Calculated properties

At the DFT-PBEsol level, ordered CsLaS0.5Se1.5 (P3m1) shows a softest optical mode frequency at q = 0 (negative if unstable) of 32.52 cm⁻¹.